CaIrF6 [Fm-3m, No. 225] by r2SCAN -> mean electron effective mass 4.80 electron masses
BaRhSn [P4/nmm, No. 129] by r2SCAN -> wavelength (dip in reflectance) 550 nm, reflectance (dip in reflectance) 38 %
RbGeBr2F [P2_1/m, No. 11] by r2SCAN+rVV10 -> electrons per atom (filled shells, Br 4p) 5.5, band centre from the valence band top (filled shells, Br 4p) -1.64 eV, electrons per atom (filled shells, F 2p) 5.6, band centre from the valence band top (filled shells, F 2p) -4.08 eV
CsPb2IF4 [P4/mmm] by HSE06 -> calculated least direct gap 3.54 eV, calculated band gap with spin-orbit coupling 2.79 eV, calculated least direct gap with spin-orbit coupling 2.94 eV
Mo2Fe3Co [P6_3/mmc, No. 194] by r2SCAN -> field gradient Vzz (Co) -5.16 ×10²¹ V/m², field gradient's asymmetry (Co) 0.00, quadrupole coupling size (Co) 52.4 MHz, highest NQR line (Co) 11.2 MHz
NaFe2O3 [P2_1/m, No. 11] by r2SCAN+U -> mean electron effective mass 4.60 electron masses
Tl2SmHoS4 [P2/m] by r2SCAN+rVV10 (remark: 4f levels left out) -> calculated least direct gap 1.85 eV, calculated band gap with spin-orbit coupling 1.59 eV, calculated least direct gap with spin-orbit coupling 1.83 eV
Nb2PdAu [Cmmm, No. 65] by r2SCAN -> nearest neighbours (Nb–Nb) 2.81 Å, nearest neighbours (Pd–Au) 2.81 Å